1. cadmium silicon diphosphide chalcopyrite, substitutional cerium impurity at the cadmium site: HSE06 trap level Et − Ev (+/0) 1.98 eV, trap depth Ec − Et (+/0) 0.03 eV
2. zircon scandium orthovanadate, oxygen interstitial: HSE06 trap level Et − Ev (2+/+) 0.13 eV, trap depth Ec − Et (2+/+) 4.11 eV, trap level Et − Ev (+/0) 1.08 eV, trap depth Ec − Et (+/0) 3.17 eV, trap level Et − Ev (0/2-) 3.06 eV, trap depth Ec − Et (0/2-) 1.18 eV
3. InGeS3 in P-31m, substitutional arsenic impurity at the sulfur site: r2SCAN+rVV10 with HSE06 band edges trap level Et − Ev (3+/2+) 0.35 eV, trap depth Ec − Et (3+/2+) 1.56 eV, trap level Et − Ev (2+/+) 0.59 eV, trap depth Ec − Et (2+/+) 1.32 eV, trap level Et − Ev (+/0) 0.99 eV, trap depth Ec − Et (+/0) 0.92 eV
4. Mg2CdS3 in Fdd2, sulfur interstitial: HSE06 (remark: further charges may be stable) trap level Et − Ev (2+/0) 0.62 eV, trap depth Ec − Et (2+/0) 2.96 eV, trap level Et − Ev (0/2-) 3.38 eV, trap depth Ec − Et (0/2-) 0.19 eV
5. Ba2Ca(BO3)2 in C2/m, K on Ba's site: r2SCAN with HSE06 band edges (remark: further charges may be stable) trap level Et − Ev (0/-) 1.22 eV, trap depth Ec − Et (0/-) 4.68 eV
6. CsTmS2 in R-3m, N on S's site: r2SCAN+rVV10 with HSE06 band edges (remark: 4f levels left out) trap level Et − Ev (0/-) 0.85 eV, trap depth Ec − Et (0/-) 2.15 eV
7. 4H-SiC in P63mc, Be on Si's site next to interstitial O: r2SCAN (remark: Be_Si–O_i can rearrange into a lower defect; at or just beyond a band edge in HSE06) trap level Et − Ev (+/0) -0.20 eV
8. silicon(IV) selenide in P21/c, substitutional boron impurity at the silicon site, reduced coordinates (0.16, 0.15, 0.28), position 4e: r2SCAN+rVV10 with HSE06 band edges (remark: further charges may be stable) trap level Et − Ev (0/-) 1.07 eV, trap depth Ec − Et (0/-) 2.02 eV
9. Cd4TeSe3 in Pmm2, vacant tellurium site: r2SCAN+rVV10 with HSE06 band edges (remark: further charges may be stable) trap level Et − Ev (2+/0) 0.79 eV, trap depth Ec − Et (2+/0) 0.50 eV
10. ZrO2 in P42/nmc, interstitial H: r2SCAN with HSE06 band edges trap level Et − Ev (+/-) 4.00 eV, trap depth Ec − Et (+/-) 1.70 eV
11. In4As3P in P-43m, substitutional carbon impurity at the phosphorus site: HSE06 trap level Et − Ev (0/-) 0.03 eV, trap depth Ec − Et (0/-) 0.62 eV
12. BiScTe3 in R3m, substitutional lead impurity at the bismuth site: HSE06 trap level Et − Ev (0/-) 0.00 eV, trap depth Ec − Et (0/-) 1.29 eV
13. 3R-molybdenum sulfoselenide in R3m, substitutional nitrogen impurity at the selenium site: r2SCAN+rVV10 with HSE06 band edges trap level Et − Ev (0/-) 0.08 eV, trap depth Ec − Et (0/-) 1.29 eV
14. AlAsO4 in P3121, As on Al's site: HSE06 (remark: further charges may be stable) trap level Et − Ev (2+/0) 2.57 eV, trap depth Ec − Et (2+/0) 3.71 eV
15. Bi3AsTe6 in R3m, vacant tellurium site, site 3a: 0 0 0.7: r2SCAN+rVV10 with HSE06 band edges (remark: further charges may be stable) trap level Et − Ev (2+/0) 0.49 eV, trap depth Ec − Et (2+/0) 0.16 eV
16. BaBi2O6 in P-31m, substitutional potassium impurity at the barium site: DD-RSH-CAM trap level Et − Ev (+/0) 1.76 eV, trap depth Ec − Et (+/0) 2.43 eV, trap level Et − Ev (0/-) 2.16 eV, trap depth Ec − Et (0/-) 2.03 eV
17. Ti3O3N2 in Cmcm, O on N's site: r2SCAN with HSE06 band edges (remark: further charges may be stable) trap level Et − Ev (+/0) 2.72 eV, trap depth Ec − Et (+/0) 0.01 eV
18. CaMgGe in Pnma, vacant calcium site: r2SCAN with HSE06 band edges trap level Et − Ev (0/-) 0.01 eV, trap depth Ec − Et (0/-) 0.28 eV, trap level Et − Ev (-/2-) 0.02 eV, trap depth Ec − Et (-/2-) 0.27 eV
19. ErMoO4F in P21/c, molybdenum antisite on the erbium site: HSE06 (remark: 4f levels left out) trap level Et − Ev (3+/2+) 1.34 eV, trap depth Ec − Et (3+/2+) 3.90 eV, trap level Et − Ev (2+/+) 2.36 eV, trap depth Ec − Et (2+/+) 2.87 eV, trap level Et − Ev (+/0) 2.87 eV, trap depth Ec − Et (+/0) 2.37 eV
20. caesium hexachlorogermanate in Fm-3m, substitutional sulfur impurity at the chlorine site: r2SCAN+rVV10 with HSE06 band edges trap level Et − Ev (3+/+) 0.96 eV, trap depth Ec − Et (3+/+) 2.50 eV, trap level Et − Ev (+/0) 1.78 eV, trap depth Ec − Et (+/0) 1.69 eV, trap level Et − Ev (0/-) 2.68 eV, trap depth Ec − Et (0/-) 0.79 eV
21. monoclinic GaAlO3 in C2/m, Mg on Al's site: HSE06 (remark: further charges may be stable) trap level Et − Ev (0/-) 0.65 eV, trap depth Ec − Et (0/-) 4.53 eV
22. K3(SeO4)F in I4/mcm, oxygen interstitial: r2SCAN with HSE06 band edges trap level Et − Ev (+/0) 1.59 eV, trap depth Ec − Et (+/0) 4.62 eV, trap level Et − Ev (0/-) 3.75 eV, trap depth Ec − Et (0/-) 2.46 eV, trap level Et − Ev (-/2-) 5.04 eV, trap depth Ec − Et (-/2-) 1.18 eV
23. K2ThSeS2 in C2/m, substitutional niobium impurity at the thorium site: r2SCAN+rVV10 with HSE06 band edges trap level Et − Ev (2+/+) 0.37 eV, trap depth Ec − Et (2+/+) 3.29 eV, trap level Et − Ev (+/0) 1.94 eV, trap depth Ec − Et (+/0) 1.73 eV, trap level Et − Ev (0/-) 2.57 eV, trap depth Ec − Et (0/-) 1.09 eV
24. 1T-hafnium(IV) sulfide, substitutional scandium impurity at the hafnium site: r2SCAN+rVV10 with HSE06 band edges trap level Et − Ev (0/-) 0.03 eV, trap depth Ec − Et (0/-) 1.83 eV